DFT results

Calculations on MnGaSi [P4/nmm] with r2SCAN meta-GGA yield a theoretical least direct gap of 0.95 eV and a theoretical band gap with spin-orbit coupling of 0.73 eV. Calculations on Ga3VO6 [Pna21] with r²SCAN+U yield a theoretical least direct gap of 1.74 eV. With HSE06 hybrid DFT, we obtain for YCu2O4 [C2/c] a theoretical least direct gap of 1.91 eV. Calculations on SiBAsO6 [P1] with HSE06 hybrid DFT yield a theoretical least direct gap of 6.26 eV. Calculations on Sc2MoO6 [P212121] with r2SCAN meta-GGA yield a theoretical least direct gap of 2.74 eV. Calculations on SiTeS4 [P1] with r²SCAN+rVV10 yield a theoretical least direct gap of 0.62 eV. Calculations on Be3B2C [Pnma] with HSE06 hybrid DFT yield a theoretical least direct gap of 1.29 eV. With HSE06 hybrid DFT, we obtain for GaAlS3 [Cc] a theoretical least direct gap of 3.43 eV. With r2SCAN meta-GGA, we obtain for BaAg4O3 [Pbcm] a theoretical least direct gap of 0.96 eV. With r²SCANh, we obtain for Mn2TcO6 [P-31m] a theoretical least direct gap of 2.12 eV, a density of 5.87 g/cm³ and an energy above competing phases of 4 meV/atom. With r²SCAN+U, we obtain for Bi4Fe2O9 [Pc] a theoretical least direct gap of 2.37 eV. With r²SCAN+U, we obtain for Cu2FeF6 [Pnnn] a theoretical least direct gap of 0.24 eV.